Calculated properties

Calculations on the removal of one surface atom as SiF(g) on Si(100)-(2×1), with one Cl on each dimer atom, after replacing 5.1 Cl per nm² by F (1.18 nm² cell) with RPBE//r2SCAN+rVV10 (remark: not checked against measurements; an upper bound) yield a removal energy (at the easiest site found, with any ligands taken from the surface) of 5.16 eV.

Calculations on the reaction O-H* + Hf(MeCp)2Me2 → O-Hf(MeCp)2Me* + CH4 (Hf(MeCp)2Me2 = dimethylbis(methylcyclopentadienyl)hafnium) at a full inhibitor layer of (dimethylamino)trimethylsilane (bound by SiMe3(NMe2) + H* → SiC3H9* + C2H7N; 2.8 per nm²) on amorphous SiO2 with 4.1 OH per nm² (1.45 nm² cell) with HSE06-D3(BJ)//r2SCAN+rVV10 (remark: not checked against measurements; from a constrained structure, not a true saddle; one patch of a glass that a learned potential made; the slab has a lower form) yield a transition-state energy (relative to the separated reactants) of 1.77 eV, an activation barrier (from the adsorbed state) of 2.49 eV and a shift of the transition-state energy by the inhibitor (inhibited less uninhibited surface, each at its best site) of 2.36 eV.

With r2SCAN ΔSCF, we obtain for an In atom (with a share of the trapped electrons; neighbours O at 2.10, 2.18, 2.35 and 2.52 Å; nearest metal Ga at 2.77 Å; 2.86 Å from the defect) at interstitial H (charge -1; as a hydroxyl; nearest metals Ga at 2.4 Å, Zn at 2.6 Å, Ga at 2.6 Å, Ga at 2.6 Å and In at 2.9 Å) in amorphous In-Ga-Zn oxide (In:Ga:Zn = 2:1:1) (remark: not checked against measurements; a learned potential made the glass; the structure isn't a minimum in HSE06; metals trap two of the electrons, and in HSE06 such forms are almost never as stable as charge +1; includes a lasting rearrangement of the glass; without the cell's charged background, about 0.2 eV higher per unit of positive charge) a core-level In 3d binding-energy shift (relative to its element's mean in the defect-free film) of 0.18 eV.

With PBEsol on rescaled r2SCAN geometries, we obtain for a freestanding 0.64-nm-thick (110)-oriented thin film of IrAl in Pm3̄m (3 layers of atoms, upper face decorated with ordered hydrogen adatoms (7.9 nm⁻²), J ∥ [11̄0], T = 300 K) (remark: not checked against measurements) a ballistic conductance per width (Fermi level shifted by -0.2 eV) of 5.25 G₀/nm, a ballistic conductance per width (Fermi level shifted by -0.1 eV) of 4.82 G₀/nm, a ballistic conductance per width (Fermi level shifted by +0.1 eV) of 3.67 G₀/nm and a ballistic conductance per width (Fermi level shifted by +0.2 eV) of 3.46 G₀/nm.